Simulation summary

r²SCAN+rVV10 predicts that TbH$_2$Br (R-3m, #166) has a G-modulus of 25.4 GPa, an elastic modulus of 62.9 GPa, a Poisson's ratio ν of 0.24, a ρ of 6.37 g/cc, a bulk modulus (K) of 33.5 GPa and a universal anisotropy of 4.5. r²SCAN gives MnP-type IrSi (Pnma, #62) a G-modulus of 95.1 GPa, an elastic modulus of 250 GPa, a Poisson's ratio ν of 0.32, a ρ of 13 g/cc, a bulk modulus (K) of 212 GPa and a universal anisotropy of 1.7. When it is measured, the density is 13.1 g/cm³. r²SCAN predicts that Mg2Au4ZnAl (R-3m) has a G-modulus of 25.7 GPa, an elastic modulus of 71.6 GPa, a Poisson's ratio ν of 0.39, a ρ of 11.6 g/cc, a bulk modulus (K) of 112 GPa and a universal anisotropy of 5.3. r²SCAN predicts that the calcium titanium iridium silicide CaTiIr$_2$Si (I-4m2, #119) has a G-modulus of 37.9 GPa, an elastic modulus of 105 GPa, a Poisson's ratio ν of 0.38, a ρ of 9.26 g/cc, a bulk modulus (K) of 145 GPa and a universal anisotropy of 0.72. r²SCAN gives Ti3RuPd2 (P4/mmm) a G-modulus of 61.3 GPa, an elastic modulus of 165 GPa, a Poisson's ratio ν of 0.34, a ρ of 8.26 g/cc, a bulk modulus (K) of 176 GPa and a universal anisotropy of 0.05. r²SCAN+rVV10 predicts that the titanium tantalum sulfide Ti$_3$TaS$_8$ (R-3m, #166) has a G-modulus of 23.4 GPa, an elastic modulus of 59.3 GPa, a Poisson's ratio ν of 0.27, a ρ of 4.05 g/cc, a bulk modulus (K) of 33.5 GPa and a universal anisotropy of 11. r²SCAN gives YSc4Pd5 (P4/mmm) a G-modulus of 40.7 GPa, an elastic modulus of 109 GPa, a Poisson's ratio ν of 0.34, a ρ of 7.17 g/cc, a bulk modulus (K) of 116 GPa and a universal anisotropy of 0.06. r²SCAN predicts that Ba$_2$SrBN$_3$ (P4/mmm, #123) has a G-modulus of 15.5 GPa, an elastic modulus of 43.2 GPa, a Poisson's ratio ν of 0.39, a ρ of 4.97 g/cc, a bulk modulus (K) of 65.0 GPa and a universal anisotropy of 11. r²SCAN gives Ag$_2$PS$_3$ (P2$_1$2$_1$2$_1$, #19) a G-modulus of 14.2 GPa, an elastic modulus of 37.6 GPa, a Poisson's ratio ν of 0.32, a ρ of 4.60 g/cc, a bulk modulus (K) of 33.7 GPa and a universal anisotropy of 0.45. r²SCAN gives the Ca-Ni-Al compound Ca$_3$Ni$_2$Al$_7$ (R-3m, #166) a G-modulus of 52.9 GPa, an elastic modulus of 128 GPa, a Poisson's ratio ν of 0.21, a ρ of 3.17 g/cc, a bulk modulus (K) of 74.5 GPa and a universal anisotropy of 0.04. r²SCAN gives SrMgCuGa2 (Imm2) a G-modulus of 32.4 GPa, an elastic modulus of 81.5 GPa, a Poisson's ratio ν of 0.26, a ρ of 5.00 g/cc, a bulk modulus (K) of 56.3 GPa and a universal anisotropy of 0.27. r²SCAN predicts that the strontium indium oxide Sr$_2$In$_2$O$_5$ (C2/m, #12) has a G-modulus of 51.1 GPa, an elastic modulus of 135 GPa, a Poisson's ratio ν of 0.32, a ρ of 6.04 g/cc, a bulk modulus (K) of 124 GPa and a universal anisotropy of 1.1. r²SCAN+U predicts that the strontium iron oxide Sr$_3$Fe$_2$O$_7$ (I4/mmm, #139) has a G-modulus of 80.8 GPa, an elastic modulus of 203 GPa, a Poisson's ratio ν of 0.26, a ρ of 5.41 g/cc, a bulk modulus (K) of 139 GPa and a universal anisotropy of 0.04. r²SCAN gives the zirconium zinc germanide ZrZn$_2$Ge$_2$ (Cmcm, #63) a G-modulus of 51.9 GPa, an elastic modulus of 134 GPa, a Poisson's ratio ν of 0.29, a ρ of 7.36 g/cc, a bulk modulus (K) of 108 GPa and a universal anisotropy of 0.60. r²SCAN gives the La-Y-Ag-Ga compound LaYAgGa (F-43m, #216) a G-modulus of 25.3 GPa, an elastic modulus of 66.9 GPa, a Poisson's ratio ν of 0.32, a ρ of 6.57 g/cc, a bulk modulus (K) of 62.8 GPa and a universal anisotropy of 0.05. r²SCAN gives the Nb-V-Mn compound NbVMn$_2$ (P4/mmm, #123) a G-modulus of 54.9 GPa, an elastic modulus of 136 GPa, a Poisson's ratio ν of 0.24, a ρ of 7.29 g/cc, a bulk modulus (K) of 85.4 GPa and a universal anisotropy of 0.03.